[DD-PBE0 on HSE06 geometries] alpha-aluminum oxide, Mo interstitial defect, charge +2, spin 1, about S6 symmetry, nucleus: Al with 6 O at 1.81 to 2.03 Å, 2.88 Å from the atom with the most spin, mean of 6 alike (remark: the isotropic part lacks core polarization): isotropic hyperfine parameter a for ²⁷Al = 3.12 MHz, axial part b of the aluminum-27 hyperfine interaction (A∥ = A_iso + 2b) = 0.71 MHz
[PBEsol on HSE06 geometries] aluminum nitride (AlN), Ca–Ge complex (Ca_Al–Ge_Al), charge -1, spin 1/2, about C1 symmetry, nucleus: Al with 4 N at 1.83 to 1.90 Å, 3.27 Å from the atom with the most spin (remark: this charge is never the stable one; the isotropic part lacks core polarization): isotropic hyperfine parameter a for ²⁷Al = 28.1 MHz, axial part b of the aluminum-27 hyperfine interaction (A∥ = A_iso + 2b) = 2.07 MHz